DFT results

* Ca3PtZn8 in R-3m, neutral vacancy on the Ca sublattice (16-fold site), 48-atom cell: MS-B86bl electronic density of states near the Fermi level (within about 0.4 eV) 0.401 states/eV per atom
* MgBi2Te4, Pb substituting for Bi in a sheet, 1 in 8: HSE06 calculated width of the largest electronic gap close to EF 1.400 eV, calculated energy separation between the highest filled and lowest empty states 0.000 eV
* CuInS2 in Pnma, (100) face, 19.2 Å film: SOGGA (remark: doubtful: it includes the strain energy of another functional's geometry) surface formation energy 0.46 J/m^2
* Y5PtAu4 in P4/mmm, (101) face, 10.4 Å film: HSE06 WF 3.53 eV
* NiBiSe, (001) film, about 9 Å thick, with As for the outermost Bi: LDA electronic density of states near the Fermi level (within about 0.2 eV) 0.557 states/eV per atom
* AgAlSeS in I2_12_12_1: HSE06 mean interatomic distance between selenium and its 4 nearest neighbouring atoms 2.526 Å
* CrSeI in Pmmn: rVV10 cell volume per atom 27.8 Å³/atom
* WMo3Se2Te6 in Cm, neutral Se-on-Te antisite defect (site 1 of 6), 24-atom cell, from the pure elements: optB88-vdW (remark: doubtful: it includes the strain energy of another functional's geometry) defect formation energy -0.84 eV
* FrSnTe3 in P-1: PBEsol (remark: doubtful: it relaxed to a cell whose proportions differ from the given one's by over 8%) bulk modulus B 11 GPa
* Bi2Pd in Fm-3m, neutral Pd-on-Bi antisite defect, 24-atom cell: r2SCAN mean outward displacement of first-shell atoms from the defect site 0.068 Å, displacement d_max of the most displaced host atom 0.203 Å
* Sc2ZrNiCu2AlGa2 in Amm2: PBEsol (remark: doubtful) G_VRH 45.02 GPa, Young's modulus E in the Hill approximation 120.1 GPa, polycrystalline Poisson's ratio ν (Hill average) 0.334, aggregate compressional wave velocity VP 5.379 km s⁻¹, S-wave velocity of the polycrystalline material 2.683 km s⁻¹, Debye temperature from elastic wave velocities 357.7 K
* Ag2SnSTe2 in Cmc2_1, (100) face, 13.2 Å film: PBEsol surface formation energy 0.14 J/m^2
* CsMgBr3 in P6_3/mmc, neutral vacancy on the Mg sublattice, 30-atom cell: PBEsol (remark: doubtful: the moment doesn't fit the electron count, so bands are partly filled on this k-mesh) net spin magnetic moment per cell 1.756 μB, maximum local spin moment 0.170 μB
* TaCo4Cu in F-43m, neutral Cu-on-Co antisite defect, 24-atom cell: HSE06 (remark: doubtful: the run may have ended in a false, metastable or unconverged electronic or spin state) electronic density of states near the Fermi level (within about 0.4 eV) 0.403 states/eV per atom, spin polarization near EF -12.45 %, net spin magnetic moment per cell 23.39 μB, maximum local spin moment 2.004 μB
* CsSnGaF6 in P1, neutral H at an interstitial site, 27-atom cell: SCAN+rVV10 net spin magnetic moment per cell 1 μB, maximum local spin moment 0.367 μB
* Ti2MnFe in Fm-3m, (110) face, 6.2 Å film: PBEsol+DMFT maximum PM-phase persistent d-shell moment 2.334 μB, largest equal-time local magnetic moment of any d shell 2.864 μB